Calculated properties

Within DFT-r2SCAN, cubic AlGaCu (F4̄3m, no. 216) is found to have a shear modulus μ of 53.4 GPa, a Young modulus of 137 GPa, a transverse contraction ratio of 0.28, a density of 5.69 g/cm^3, an incompressibility K of 106 GPa and an AU of 0.29. SrCuZnGa (R3m) was studied in DFT-r2SCAN, where its shear modulus μ equals 25.6 GPa, its Young modulus equals 66.4 GPa, its transverse contraction ratio equals 0.30, its density equals 5.44 g/cm^3, its incompressibility K equals 52.6 GPa and its AU equals 2.4. Within DFT-r2SCAN, monoclinic PdCaSr₃ (C2/m, no. 12) is found to have a shear modulus μ of 10.5 GPa, a Young modulus of 26.4 GPa, a transverse contraction ratio of 0.26, a density of 3.14 g/cm^3, an incompressibility K of 18.2 GPa and an AU of 0.06. hexagonal Ir₃Nb₂Hf₃ (P6₃/mcm, no. 193) was studied in DFT-r2SCAN, where its shear modulus μ equals 79.9 GPa, its Young modulus equals 212 GPa, its transverse contraction ratio equals 0.33, its density equals 14.9 g/cm^3, its incompressibility K equals 205 GPa and its AU equals 0.26. monoclinic Al₅Co₂Ti₄ (P2/m, no. 10) was studied in DFT-r2SCAN, where its shear modulus μ equals 83.7 GPa, its Young modulus equals 205 GPa, its transverse contraction ratio equals 0.23, its density equals 4.39 g/cm^3, its incompressibility K equals 124 GPa and its AU equals 0.14. Within DFT-r2SCAN, tetragonal CuPtLaSi₂ (I4̄m2, no. 119) is found to have a shear modulus μ of 66.8 GPa, a Young modulus of 171 GPa, a transverse contraction ratio of 0.28, a density of 8.50 g/cm^3, an incompressibility K of 130 GPa and an AU of 0.26. Ni3PtSi4 (Pmm2) was studied in DFT-r2SCAN, where its shear modulus μ equals 80.0 GPa, its Young modulus equals 210 GPa, its transverse contraction ratio equals 0.31, its density equals 8.24 g/cm^3, its incompressibility K equals 180 GPa and its AU equals 2.9. tetragonal Fe₂YGe₂ (I4/mmm, no. 139) was studied in DFT-r2SCAN, where its shear modulus μ equals 58.0 GPa, its Young modulus equals 149 GPa, its transverse contraction ratio equals 0.28, its density equals 6.88 g/cm^3, its incompressibility K equals 113 GPa and its AU equals 0.29. Within r2SCAN+rVV10, trigonal VOSe (P3m1, no. 156) is found to have a shear modulus μ of 20.5 GPa, a Young modulus of 54.6 GPa, a transverse contraction ratio of 0.33, a density of 5.19 g/cm^3, an incompressibility K of 37.8 GPa and an AU of 11. Measurements on Dy2S3 (Pnma) find a density of 6.55 g/cm³ (orthorhombic). alpha-dysprosium(III) sulfide was studied in DFT-r2SCAN, where its shear modulus μ equals 41.6 GPa, its Young modulus equals 108 GPa, its transverse contraction ratio equals 0.29, its density equals 6.52 g/cm^3, its incompressibility K equals 86.6 GPa and its AU equals 0.34. Within DFT-r2SCAN, HfZrTa2Sn2 (I4mm) is found to have a shear modulus μ of 43.2 GPa, a Young modulus of 118 GPa, a transverse contraction ratio of 0.36, a density of 11.5 g/cm^3, an incompressibility K of 139 GPa and an AU of 7.8. hexagonal ordered ZrSb₀.₅As₀.₅ (P6₃/mmc, no. 194) was studied in DFT-r2SCAN, where its shear modulus μ equals 63.6 GPa, its Young modulus equals 161 GPa, its transverse contraction ratio equals 0.26, its density equals 7.03 g/cm^3, its incompressibility K equals 113 GPa and its AU equals 0.99.